Measurements on TiB (Pnma) find a formation enthalpy of -160 kJ/mol (298 K). Calculations on Bf-TiB with LDA yield a formation energy of -0.89 eV atom⁻¹.
Calculations on Na2InGaH4 in Amm2 (+0.8% uniaxial strain along [001]) with PBEsol yield a mean atomic volume of 15.9 Å3/atom.
With WC, we obtain for Co1 Nb2 Ru3 in #166 a DOS near E<sub>F</sub> (about ±0.2 eV) of 1.213 states/eV per atom.
Calculations on Au2 Co1 Cu1 Sn2 in #71 (uniaxial [100] strain of +0.75%) with PBEsol (remark: not the ground state; without LO-TO splitting) yield a top zone-centre optical mode of 198 cm⁻¹.
Calculations on double perovskite MgLa<sub>2</sub>GeO<sub>6</sub> with ωB97X yield a calculated E<sub>gap</sub> of 11.38 eV.
With PBEsol, we obtain for Sb2 Si2 Ta1 V1 in #99 a c<sub>33</sub> of 270.8 GPa, a c<sub>44</sub> of 119.7 GPa, a ν (Hill average) of 0.198, a longitudinal acoustic velocity (polycrystalline average) of 5.820 km s⁻¹, an aggregate shear-wave velocity V<sub>S</sub> of 3.572 km s⁻¹ and a Debye characteristic temperature from elastic data of 457.0 K.
With PBEsol, we obtain for Al1 As2 Ga3 N2 in #160 a wavenumber of the lowest-lying optical phonon at the Brillouin zone centre (negative if imaginary) of 51.47 cm⁻¹.
With PET-MAD-S 1.6 (machine-learned potential), we obtain for Al1 Au1 Hf1 in #194 a bulk modulus K of 131 GPa.
Calculations on B3 In2 N2 Sb3 in #44 with r²SCAN (remark: doubtful) yield a DOS near E<sub>F</sub> (about ±0.2 eV) of 0.268 states/eV per atom.
With PBEsol, we obtain for B19 WIr (ε<sub>biax</sub> = +0.75% in the (100) plane) a wavenumber of the lowest-lying optical phonon at the Brillouin zone centre (negative if imaginary) of 101.8 cm⁻¹.
With r²SCAN, we obtain for Ge1 Mg1 O6 Te1 in #149 a formation energy of -1.79 eV atom⁻¹.
With vdW-DF3-opt1, we obtain for Br6 Cd2 Sr1 in #189 a wavenumber of the lowest-lying optical phonon at the Brillouin zone centre (negative if imaginary) of -85.82 cm⁻¹.
Calculations on NiAu2Cu in Pmmm with r²SCAN (remark: without LO-TO splitting) yield a top zone-centre optical mode of 210 cm⁻¹.
Calculations on KNO3 in R32 with vdW-DF-cx (remark: without LO-TO splitting) yield a top zone-centre optical mode of 1331 cm⁻¹.
Calculations on AgAl2AsSe2 in I-4m2 with r²SCAN yield a mean atomic volume of 24.1 Å3/atom.
With r²SCAN, we obtain for Ge2 Ni2 Y1 in #69 a mean atomic volume of 15.9 Å3/atom.
With B1WC, we obtain for K4ZnSb2 in R-3m a calculated lowest direct bandgap of 1.715 eV.
Calculations on Ag1 K2 Li1 O2 in #139 with PBEsol yield a c<sub>13</sub> of 7.53 GPa, a c<sub>33</sub> of 208.2 GPa, a c<sub>44</sub> of 9.52 GPa, a ν (Hill average) of 0.270, a longitudinal acoustic velocity (polycrystalline average) of 4.535 km s⁻¹ and an aggregate shear-wave velocity V<sub>S</sub> of 2.548 km s⁻¹.
Calculations on F2 Mn2 O1 Sr2 Te2 in #139 with PBEsol yield a Debye characteristic temperature from elastic data of 296.4 K.
With HSE06, we obtain for Ag3 S1 Se3 V1 in #160 a calculated E<sub>gap</sub> of 1.55 eV.
Calculations on Al2 Ga1 P3 in #146 with optB88-vdW yield a mean atomic volume of 20.9 Å3/atom.
Calculations on In1 N6 Sc5 in #47 with vdW-DF3-opt1 yield a formation energy of -1.83 eV atom⁻¹.
With PET-OMAD-S (machine-learned potential), we obtain for Au3 Pd2 in #139 (remark: without LO-TO splitting) a top zone-centre optical mode of 188 cm⁻¹.
Calculations on Ag1 Pt4 Y1 in #216 with PBEsol yield a DOS near E<sub>F</sub> (about ±0.2 eV) of 0.723 states/eV per atom, a G<sub>H</sub> of 84.79 GPa, an isotropic Young's modulus in the Voigt–Reuss–Hill (VRH) scheme of 221.9 GPa, a c<sub>11</sub> of 281.9 GPa, a c<sub>12</sub> of 149.1 GPa and a c<sub>44</sub> of 99.84 GPa.